Calculated properties

NbNi (P4/mmm), (110) surface, 3.8 Å film by r2SCAN => computed Eg 0.00 eV
MnNi2Al3, (110) surface slab, ≈8 Å thick, Al → Zn substitution at the outermost Al sites by HSE06 => computed Eg 0.00 eV
NaYSSe (R3m) by HSE06 => computed Eg 2.88 eV
In5N2P3 (Cm) by LDA => computed Eg 0.00 eV